Computed values

* bare Ir(111), band of the Si-Cl stretch of Cl bonded to Ir and Si (mixed with the bend of IrH bonded to 9 Ir and Si; symmetric Ir-Si stretch of SiH bonded to Cl and two Ir; the lower in wavenumber of 2 such; one mode per cell) at the reacting site before the step SiH2Cl* → SiH2* + Cl* (earlier: SiH2Cl2 dissociates at its bond to Cl), 1.0 nm² cell: DFT (PBEsol) (remark: not checked against measurements; one H had left the Si atom beforehand, which the equation doesn't show) infrared intensity (per cell, field normal to the surface) 0.2 km/mol
* perovskite (SrTiO3)_8 cell with Bi occupying 1 and Na occupying 1 of the Sr positions, minimum-energy configuration among those sampled, fully optimized, P1 symmetry, a ≤ b ≤ c in pseudocubic notation: PBEsol on r2SCAN+rVV10 geometries (remark: this method missed its lab check; functionals give different space groups) optical permittivity along a 6.39, optical permittivity along b 6.29, optical permittivity along c 5.93
* reaction H2* → 2 H* on Ni-terminated δ-Ni2Si(100) (axes b < a < c) precovered with 11.5 H per nm², simulation cell of 1.05 nm² in the surface plane: optB88-vdW//rev-vdW-DF2 (remark: the same calculation in rev-vdW-DF2 missed its lab check on clean surfaces' barriers) activation barrier from the adsorbed reactant 0.58 eV, reverse activation barrier from the separately adsorbed products 0.09 eV, energy of the transition state relative to the gas-phase reactant 0.41 eV, energy of the transition state less that on the clean surface, both relative to the gas 0.44 eV
* InGaZnO4 (R3m) with [Zr_In] = 4.9×10²⁰ cm⁻³ (4% of all In sites), host crystal with unmixed Ga and Zn layers at its undoped r2SCAN lattice constants, regularly spaced neutral dopants, without spin-orbit effects: LAK on r2SCAN geometries (remark: not checked against measurements) band velocity relative to the undoped band's (corrected for the array's band folding, at the Fermi surface) 0.99, spectral weight kept by the unfolded band (at the Fermi surface) 99 %, share of the band on Zr (at the Fermi surface) 0.2 %, share of the band on the replaced atom before doping (at the Fermi surface) 1.1 %